Simulation summary

| crystal | space group | case | functional | remark | result |
|---|---|---|---|---|---|
| trigonal Fe2Co9Pd | P3m1, trigonal | +2% axial strain along [0001] at fixed cross-section | PBEsol | - | density of states within about 0.4 eV of the Fermi level 1.053 states/eV per atom; spin polarisation near the Fermi level -49.61 %; largest spin moment on one atom 2.590 μB; uniaxial stress, positive in tension 7.010 GPa |
| hexagonal Ca3Ta2O3Se4 | P6_3, hexagonal | with the lattice vectors of Ca3Ta2O3S4 | r2SCAN | doubtful: the average over energy may be far from the value at the Fermi level itself, and can even change the other way | density of states within about 0.4 eV of the Fermi level 0.244 states/eV per atom |
| tetragonal Fe2PtNi9 | P4/mmm, tetragonal | - | LDA | - | density of states within about 0.4 eV of the Fermi level 1.105 states/eV per atom; spin polarisation near the Fermi level -42.90 %; largest spin moment on one atom 2.670 μB |
| orthorhombic CaTi2O4 | Cmcm, orthorhombic | shear strain of +1.5% between the [100] and [001] directions | r2SCAN | - | density of states within about 0.4 eV of the Fermi level 0.425 states/eV per atom; energy relative to the unstrained cell 0.773 meV/atom; shear stress 1.517 GPa |
| Ta2Sn3S6Se4 | P3m1 | - | OFR2 | - | density of states within about 0.4 eV of the Fermi level 0.280 states/eV per atom |
| orthorhombic W2MoReSe8 | Imm2, orthorhombic | - | rev-vdW-DF2 | - | density of states within about 0.4 eV of the Fermi level 0.225 states/eV per atom |
| orthorhombic Cu2CoS3 | Pmmn, orthorhombic | +1% axial strain along [001] at fixed cross-section | r2SCAN | - | density of states within about 0.4 eV of the Fermi level 0.595 states/eV per atom |
| rhombohedral NbP6O12 | R-3, rhombohedral | - | r²SCAN+D3(BJ) | - | density of states within about 0.4 eV of the Fermi level 0.275 states/eV per atom |
| tetragonal HfScIr2 | P4_2/mmc, tetragonal | uniaxially strained by +2.4% along [100] | HSE06 | doubtful: the cells may differ in a second way, such as a distortion that only some of them made, so their differences needn't come from the stated change | density of states within about 0.4 eV of the Fermi level 0.414 states/eV per atom |
| trigonal MoPt4S6Se4 | P3m1, trigonal | - | r²SCAN+rVV10 | - | density of states within about 0.4 eV of the Fermi level 0.222 states/eV per atom |
| Ta7Cr6 | R-3m | - | vdW-DF2 | - | density of states within about 0.4 eV of the Fermi level 0.921 states/eV per atom |
| Pd2Cu13 | P-1 | +3% biaxial strain in the (001) plane, other dimensions held | r2SCAN | - | density of states within about 0.4 eV of the Fermi level 0.318 states/eV per atom; energy relative to the unstrained cell 22.21 meV/atom; mean in-plane stress, positive in tension 9.137 GPa |
| trigonal NbMoTe4 | P-3m1, trigonal | - | r²SCAN-L | - | density of states within about 0.4 eV of the Fermi level 0.468 states/eV per atom |
| monoclinic VFe5S8 | Pm, monoclinic | at 10 GPa | PBEsol | - | density of states within about 0.4 eV of the Fermi level 0.649 states/eV per atom |
| monoclinic Mg5ZrTa3 | C2, monoclinic | - | HSE06 | - | density of states within about 0.4 eV of the Fermi level 0.421 states/eV per atom |
| monoclinic CrSb3Se6S2 | C2/m, monoclinic | - | rev-vdW-DF2 | - | density of states within about 0.4 eV of the Fermi level 0.340 states/eV per atom; spin polarisation near the Fermi level -0.36 %; largest spin moment on one atom 2.289 μB |
| Nb4Ga4BiSb3 | I4mm | on the lattice of Nb4Si4BiSb3 | PBEsol | - | density of states within about 0.4 eV of the Fermi level 0.468 states/eV per atom |
| zeta phase FeZn13 | - | - | r2SCAN | - | density of states within about 0.4 eV of the Fermi level 0.269 states/eV per atom |
| cubic MnFe15 | Pm-3m, cubic | - | r2SCAN | - | density of states within about 0.4 eV of the Fermi level 0.794 states/eV per atom; spin polarisation near the Fermi level -64.71 % |
| Ga2PAs | P-3m1 | - | PBEsol+D3(BJ) | - | density of states within about 0.4 eV of the Fermi level 0.384 states/eV per atom |
| tetragonal Ni12AlBi3 | P4/mmm, tetragonal | - | WC | - | density of states within about 0.4 eV of the Fermi level 0.758 states/eV per atom |
| FeIr2Zn | P4/mmm | +2% biaxial strain in the (001) plane | PBEsol | - | density of states within about 0.4 eV of the Fermi level 0.888 states/eV per atom; largest spin moment on one atom 2.406 μB; orbital moment of the most magnetic element 0.089 μB; energy relative to the unstrained cell 6.874 meV/atom; mean in-plane stress, positive in tension 4.016 GPa |
| monoclinic ScRhCoSi2 | C2, monoclinic | - | BEEF-vdW | - | density of states within about 0.4 eV of the Fermi level 0.534 states/eV per atom |
| monoclinic AgMnTe2 | Cm, monoclinic | - | r2SCAN | - | density of states within about 0.4 eV of the Fermi level 0.463 states/eV per atom; largest spin moment on one atom 4.076 μB |
| orthorhombic CoNi3Si8 | Cmmm, orthorhombic | (010) biaxial strain, ε = +2.25% | r2SCAN | - | density of states within about 0.4 eV of the Fermi level 0.176 states/eV per atom; mean in-plane stress, positive in tension 4.420 GPa |
| Cu6Hf2TaAs6 | P-31m | +3% biaxial strain in the (11-20) plane, other dimensions held | PBEsol | - | density of states within about 0.4 eV of the Fermi level 0.385 states/eV per atom; energy relative to the unstrained cell 24.72 meV/atom; mean in-plane stress, positive in tension 7.569 GPa |
| orthorhombic Zr3Sc3Rh4In6 | Amm2, orthorhombic | - | revTPSS | - | density of states within about 0.4 eV of the Fermi level 0.593 states/eV per atom |
| tetragonal Y4IrNi3 | I4/mmm, tetragonal | - | r²SCAN+rVV10 | - | density of states within about 0.4 eV of the Fermi level 0.600 states/eV per atom |
| tetragonal Ba4Hf3RuO12 | P4/mmm, tetragonal | - | PBEsol | - | density of states within about 0.4 eV of the Fermi level 0.190 states/eV per atom; spin polarisation near the Fermi level -4.36 %; largest spin moment on one atom 0.949 μB |
| orthorhombic Ir3RuO8 | Immm, orthorhombic | uniaxially strained by +3% along [100] | PBEsol | - | density of states within about 0.4 eV of the Fermi level 0.470 states/eV per atom; energy relative to the unstrained cell 14.89 meV/atom; uniaxial stress, positive in tension 15.48 GPa |
| hexagonal Ga6IrTeSe | P-62c, hexagonal | - | PBEsol | - | density of states within about 0.4 eV of the Fermi level 0.365 states/eV per atom |
| orthorhombic CeCuHf2N4 | Cmcm, orthorhombic | (001) biaxial strain, ε = +2.4% | PBEsol | - | density of states within about 0.4 eV of the Fermi level 0.934 states/eV per atom; spin polarisation near the Fermi level 44.23 %; largest spin moment on one atom 0.407 μB; energy relative to the unstrained cell 20.70 meV/atom; mean in-plane stress, positive in tension 10.97 GPa |